{"compound": "MoP", "space_group": "P3m1", "system": "tellurium substitutional on phosphorus (TeP), under -0.8% of biaxial strain in the (0001) plane, 1 in 18", "method": "WC", "remark": "doubtful: it includes the strain energy of another functional's geometry", "substitution energy [eV]": 3.37}
{"compound": "TiTaC2", "space_group": "R-3m", "system": "B substituting for C, 1 in 14", "method": "AM05", "remark": "doubtful: it includes the strain energy of another functional's geometry", "substitution energy [eV]": 0.46}
{"compound": "ScBi2FeO6", "space_group": "R3", "system": "neutral Fe-on-Bi antisite (site 1 of 2), 30-atom cell", "method": "DFT (PBE)", "average outward breathing displacement of the defect's nearest neighbours [angstrom]": -0.168, "maximum atomic displacement in the host lattice [angstrom]": 0.274}
{"compound": "rutile-type CoF2", "method": "DFT (PBEsol)", "net magnetic moment μ [Bohr magnetons per atom]": 1.00}
{"compound": "(110) L10 FeNi surface", "system": "8.9 Å film", "method": "DFT (PBE)", "work function [eV]": 4.56}
{"compound": "ScCu3In2O6", "space_group": "C2/m", "system": "neutral In interstitial, 36-atom cell, from the pure elements", "method": "DFT-LDA", "remark": "doubtful: it includes the strain energy of another functional's geometry", "defect formation energy [eV]": 1.96}
{"compound": "CuAu-I ordered InGaAs2", "space_group": "P-4m2", "method": "r2SCAN meta-GGA", "lattice parameter a [angstrom]": 4.152, "unit-cell parameter c [angstrom]": 5.923}
{"compound": "Ag3KSe2", "space_group": "C2/m", "method": "r2SCAN meta-GGA", "mean bond length at the K site for 18-fold coordination [angstrom]": 3.846}
{"compound": "(0001) TiCoO3 surface", "space_group": "R-3", "system": "4.7 Å film", "method": "PBEsol+U", "maximum site-projected spin moment [Bohr magnetons]": 2.548}
{"compound": "Nb2PdSe3S3", "system": "free-standing 2D crystal", "method": "r2SCAN meta-GGA", "D(E) averaged from about 0.4 eV below to about 0.4 eV above EF [states/eV per atom]": 0.157}
{"compound": "(11-20) WC-type NbN surface", "system": "4.4 Å film", "measured": "NbN (phase not stated): work function = 3.92 eV", "method": "PW91", "work function [eV]": 3.86}
{"compound": "(100) Hf4N3 surface", "space_group": "I4/mmm", "system": "4.5 Å film", "method": "r2SCAN meta-GGA", "work function [eV]": 2.62}